{"formula": "α-quartz silica", "case": "pair made of a Hf substitutional on Si and an As substitutional on Si, charge 0, spin 1/2, about C1 symmetry, nucleus: Hf with 5 O at 1.91 to 2.84 Å, part of the defect, 3.24 Å from the atom with the most spin", "xc": "PBEsol on HSE06 geometries", "remark": "this charge is never the stable one; the isotropic part lacks core polarization", "A_iso(¹⁷⁷Hf) [MHz]": 2.67, "¹⁷⁷Hf dipolar HFC A_dip (A∥ = A_iso + 2A_dip) [MHz]": 0.27}
{"formula": "zircon-type hafnium silicate", "case": "pair made of antisite Si on the Hf sublattice and antisite Si on the Hf sublattice, charge +1, spin 1/2, about C1 symmetry, nucleus: Hf with 8 O at 2.11 to 2.28 Å, 4.55 Å from the atom with the most spin", "xc": "DD-PBE0 on HSE06 geometries", "remark": "the isotropic part lacks core polarization", "A_iso(¹⁷⁷Hf) [MHz]": -1.26, "¹⁷⁷Hf dipolar HFC A_dip (A∥ = A_iso + 2A_dip) [MHz]": 0.05}
{"formula": "m-hafnia", "case": "pair made of the O self-interstitial and a Nb substitutional on Hf, charge 0, spin 1/2, about C1 symmetry, nucleus: Hf with 7 O at 2.05 to 2.26 Å, 3.12 Å from the atom with the most spin", "xc": "DD-PBE0 on HSE06 geometries", "remark": "this charge is never the stable one; the isotropic part lacks core polarization", "A_iso(¹⁷⁷Hf) [MHz]": -10.3, "¹⁷⁷Hf dipolar HFC A_dip (A∥ = A_iso + 2A_dip) [MHz]": -0.37}
{"formula": "ordered Hf₀.₅Zr₀.₅O₂", "sg": "Pc", "case": "pair made of a Sc substitutional on Hf and a Ga substitutional on Hf, polar orthorhombic phase, Hf and Zr in alternate (001) planes, charge -1, spin 1/2, about C1 symmetry, nucleus: Hf with 7 O at 2.03 to 2.31 Å, 4.7 Å from the atom with the most spin", "xc": "PBEsol on HSE06 geometries", "remark": "this charge is never the stable one; the isotropic part lacks core polarization", "A_iso(¹⁷⁷Hf) [MHz]": 3.68, "¹⁷⁷Hf dipolar HFC A_dip (A∥ = A_iso + 2A_dip) [MHz]": 1.30}
{"formula": "alpha-aluminum oxide", "case": "pair made of a La substitutional on Al and a Hf substitutional on Al, charge 0, spin 1/2, about C3 symmetry, nucleus: Hf with 6 O at 2.06 to 2.11 Å, part of the defect and with the most spin", "xc": "PBEsol on HSE06 geometries", "remark": "hardly checked against measurements for such a metal; the orbital term is left out, and may be large; the isotropic part lacks core polarization", "A_iso(¹⁷⁷Hf) [MHz]": 34.5, "¹⁷⁷Hf dipolar HFC A_dip (A∥ = A_iso + 2A_dip) [MHz]": 11.2}
{"formula": "beta-gallium(III) oxide", "case": "pair made of a Zn substitutional on Ga and a Hf substitutional on Ga, charge +1, spin 1/2, on the Ga site with 4 O at a mean 1.84 Å and the Ga site with 6 O at a mean 2.00 Å, about C1 symmetry, nucleus: Hf with 6 O at 1.97 to 2.18 Å, part of the defect, 4.7 Å from the atom with the most spin", "xc": "DD-PBE0 on HSE06 geometries", "remark": "the isotropic part lacks core polarization", "A_iso(¹⁷⁷Hf) [MHz]": 0.04, "¹⁷⁷Hf dipolar HFC A_dip (A∥ = A_iso + 2A_dip) [MHz]": 0.07}
{"formula": "wurtzite aluminum nitride", "sg": "P6₃mc", "case": "pair made of a Hf substitutional on Al and a Hf substitutional on Al, charge +1, spin 1/2, about Cs symmetry, nucleus: Hf with 4 N at 2.03 to 2.08 Å, part of the defect and with the most spin, mean of 2 alike", "xc": "HSE06", "remark": "hardly checked against measurements for such a metal; the orbital term is left out, and may be large; the isotropic part lacks core polarization", "A_iso(¹⁷⁷Hf) [MHz]": 45.8, "¹⁷⁷Hf dipolar HFC A_dip (A∥ = A_iso + 2A_dip) [MHz]": 24.8}